| formula | symmetry | system | theory | remark | result |
|---|---|---|---|---|---|
| CdAu2GeTe2Se2(101) surface | C2 | - | DFT-r2SCAN | on (101), next to Au | ΔE‡_diss(H2*, r²SCAN) 0.71 eV; H2 dissociation barrier starting from the gas-phase molecule at the r2SCAN level 0.627 eV; H2 dissociated-state energy with the fragments next to each other (r2SCAN meta-GGA) 0.40 eV; ETS for H2 dissociation in r2SCAN 0.63 eV |
| Sc4SbTe3(100) surface | I4/mmm | - | DFT-r2SCAN | on (100), next to Sc | ΔE‡_diss(H2*, r²SCAN) 1.08 eV; H2 dissociation barrier starting from the gas-phase molecule at the r2SCAN level 0.868 eV; ETS for H2 dissociation in r2SCAN 0.87 eV |
| CaCu9Si2(210) surface | I4_1/amd | - | DFT-r2SCAN | on (210), next to Cu | ΔE‡_diss(H2*, r²SCAN) 0.20 eV; H2 dissociation barrier starting from the gas-phase molecule at the r2SCAN level 0.082 eV; ETS for H2 dissociation in r2SCAN 0.08 eV |
| Ti3CSb(101) surface | Imma | - | DFT-r2SCAN | on the Ti3C2 side of (101), next to Ti | ΔE‡_diss(H2*, r²SCAN) 0.04 eV; ETS for H2 dissociation in r2SCAN -0.40 eV; H2 dissociated-state energy with the fragments next to each other (r2SCAN meta-GGA) -2.38 eV |
| SrMg9Ga3 | C2/m | (010) surface | DFT-r2SCAN | on the SrMgGa side of (010), next to Mg and Sr | ΔE‡_diss(H2*, r²SCAN) 0.50 eV; H2 dissociation barrier starting from the gas-phase molecule at the r2SCAN level 0.423 eV; H2 dissociated-state energy with the fragments next to each other (r2SCAN meta-GGA) -0.79 eV; ETS for H2 dissociation in r2SCAN 0.42 eV |
| InTi4N3 | P63/mmc | (10-10) surface | DFT-r2SCAN | on (10−10), next to Ti | ΔE‡_diss(H2*, r²SCAN) 0.17 eV; H2 dissociated-state energy with the fragments next to each other (r2SCAN meta-GGA) -1.14 eV; ETS for H2 dissociation in r2SCAN -0.09 eV |
| In15SnO24(0001) surface | R-3 | - | DFT-r2SCAN | on (0001), next to In and O | ΔE‡_diss(H2*, r²SCAN) 0.64 eV; H2 dissociation barrier starting from the gas-phase molecule at the r2SCAN level 0.575 eV; ETS for H2 dissociation in r2SCAN 0.58 eV |
| calcium iridate(010) surface | Pnma | - | DFT-r2SCAN | on the O side of (010), next to Ir and O | ΔE‡_diss(H2*, r²SCAN) 0.53 eV; H2 dissociated-state energy with the fragments next to each other (r2SCAN meta-GGA) -1.79 eV; ETS for H2 dissociation in r2SCAN -0.12 eV |